DFT results

r2SCAN+D4 predicts that C2H4O2N2 [P-1] has a ΔEf of -0.6 eV atom⁻¹.
r²SCAN predicts that PdSc2N2 [I4/mmm] has a volume per atom of 12 A^3/atom.
optB86b-vdW predicts that Na2Ca2N [R-3m] has a ρ of 1.67 g cm⁻³, a decomposition energy (negative if stable) of 7 meV per atom and a density of states at the Fermi level of 0.38 per eV per atom.
r²SCAN predicts that NaSbTeO6 [P312] has a calculated band gap of 3.3 eV.
r2SCAN+rVV10 predicts that Rb2Ge2O5 [R-3c] has a volume per atom of 19 A^3/atom.
G0W0 with the Wannier-Mott model (from r2SCAN) predicts that Ba2GaSbO6 [Fm-3m] (remark: with the binding by the Wannier-Mott model) has a calculated optical energy gap from BSE on top of G0W0 of 2.46 eV.
r²SCAN gives K2TiO3 [Cmcm] a pressure derivative of the highest zone-centre vibrational frequency of 6.36 cm⁻¹ per GPa, a Grüneisen constant of the highest-wavenumber vibration at the Brillouin zone centre of 0.47, a pressure-induced shift rate of the highest-frequency Raman peak of 6.36 cm⁻¹ per GPa, a lowest Grüneisen coefficient of Brillouin-zone-centre vibrations with frequencies exceeding 50 cm⁻¹ of 0.21, a B (hydrostatic compression) of 60 GPa and a maximum phonon frequency ω_max at the Gamma point (no NAC) of 818 cm⁻¹.
evGW0 from r2SCAN gives TaO(AsO4) [P21/c] a minimum direct band gap (evGW0) of 6.38 eV.
HSE06+D3 predicts that NbO2Cl [P21/m] has a calculated band gap of 4.0 eV.
rev-vdW-DF2 gives AuSeBr [P21/c] a calculated band gap of 0.8 eV.
r²SCAN predicts that SmBN2 [R-3m] has a volume per atom of 15 A^3/atom.
GGA-PBEsol gives Fe2Al [P-3m1] an e-ph-limited resistivity at 300 K, minimised over current direction of 7.26 micro-ohm cm, an average phonon-limited current spin polarization of 66 %, a magnitude of the average transport spin polarization (electron–phonon scattering only) of 66 % and a max. current spin polarization P_max over all directions (e–ph scattering only) of 72 %.